formula; case; theory; remark; number of free electrons per dopant
Tl-doped InGaZnO₄ (R3m, 11.1% of Zn sites substituted, 1.4×10²¹ cm⁻³); crystal with separate Ga and Zn layers, neutral dopants in a periodic supercell, undoped r2SCAN lattice parameters, without SOC; DFT-r2SCAN; "not checked against measurements; one dopant per cell can't show mixed charge states"; 1